{"compound": "a-HfO2 (6.7 OH/nm²)", "system": "reaction O-H* + HfCl4 → O-HfCl3* + HCl at a full inhibitor layer of iodoethane (bound by EtI → C2H5* + I*; 1.7 per nm²), less one molecule per cell,, in-plane cell area 1.19 nm², pressure of the gas 10 Pa", "method": "transition-state theory on optB88-vdW//r2SCAN+rVV10", "remark": "not checked against measurements; one patch of a glass that a learned potential made; with estimated vibrations", "log10 of net reaction events per site per second at 150 °C, disregarding competing reactions": -3.9, "log10 of net reaction events per site per second at 250 °C, disregarding competing reactions": -0.7, "log10 of net reaction events per site per second at 350 °C, disregarding competing reactions": 1.5}
{"compound": "clean platinum (111) surface", "system": "reaction HfCl4 → HfCl3* + Cl* at a full inhibitor layer of bis(dimethylamino)dimethylsilane (bound by SiMe2(NMe2)2 → SiC6H17N2* + ½ H2; 1.2 per nm²), 1.67 nm² periodic slab model", "method": "r2SCAN+rVV10", "reacting Hf–Cl bond distance at the saddle point [Å]": 3.46, "reacting Cl–Pt bond distance at the saddle point [Å]": 2.36}
{"compound": "solid Ti(C5Me5)(C5H7N2)Cl2 (C5H7N2 has SMILES Cc1cc(C)[n-]n1)", "system": "molecular crystal, space group P-1, 2 formula units per primitive cell", "method": "r2SCAN-D4//rev-vdW-DF2", "remark": "the same calculation in rev-vdW-DF2 missed its lab check on differences between like compounds", "electronic energy change on sublimation (no vibrational terms) [kJ/mol]": 121.7, "approximate solid-to-gas enthalpy change at 298 K (static energy change − 2RT) [kJ/mol]": 116.7, "D4 term of the sublimation energy excluding zero-point and thermal effects [kJ/mol]": 71.6}
{"compound": "monoclinic ZrO2", "space_group": "P21/c, No. 14", "system": "Zr-site Cr (Cr_Zr), energetically preferred configuration in each charge state", "method": "r2SCAN", "remark": "the supercell may bias an open shell's anisotropy; not checked against measurements", "slope of the defect formation energy versus biaxial strain in the (001) plane (tensile positive) for charge state 0 [meV/%]": 183, "dE_f/dε (uniaxial stress ∥ [100], tensile ε > 0, q = 0) [meV/%]": 23}
{"compound": "NiAs-type BiPt", "space_group": "P63/mmc, No. 194", "system": "crystal structure from r2SCAN", "method": "LAK", "areal ballistic conductance for transport normal to the (0001) plane [×10¹⁵ S/m²]": 0.694, "areal ballistic conductance for transport normal to the (10-10) plane [×10¹⁵ S/m²]": 0.791, "areal ballistic conductance for transport normal to the (11-20) plane [×10¹⁵ S/m²]": 0.805, "areal ballistic conductance for transport normal to the (10-11) plane [×10¹⁵ S/m²]": 0.754}
{"compound": "Cl–H bond scission in HCl* to give Cl* and H* on Si-terminated tetragonal MoSi2(112) in the presence of 9.7 preadsorbed F per nm²", "system": "periodic surface cell of 1.24 square nanometres", "method": "harmonic transition-state theory on optB88-vdW//rev-vdW-DF2", "remark": "the same calculation in rev-vdW-DF2 missed its lab check on clean surfaces' barriers; the surface itself rearranges; may include a further rebuilding of the surface; any barrier to entering the layer is left out", "log10(s_r) at 300 °C, with s_r the reactive sticking coefficient without blocking by the layer": -4.4}
{"compound": "substitutional chlorine impurity (Cl_O) in amorphous In-Ga-Zn-O of composition In:Ga:Zn = 1:1:2", "system": "O site coordinated by one Ga (1.90 Å), two Zn (2.08, 2.25 Å) and one In (2.09 Å) in the pristine host, Fermi level at CBM, relative to ½Cl2 and ½O2", "method": "HSE06 (relaxed in HSE06)", "remark": "a learned potential made the glass; not checked against measurements; one site in one model", "energy of formation for charge state +1 [eV]": 1.66}
{"compound": "gas-phase protolysis Ti(N(CH3)2)4 + N2H4 → Ti(N(CH3)2)3(NH2NH) + HN(CH3)2", "method": "PBE0-D3(BJ)//ωB97X-D3(BJ)", "remark": "the same calculation in ωB97M-V missed its lab check on transition metals' reaction enthalpies", "enthalpy change from reactants to products at 298 K [kJ/mol]": -10.0}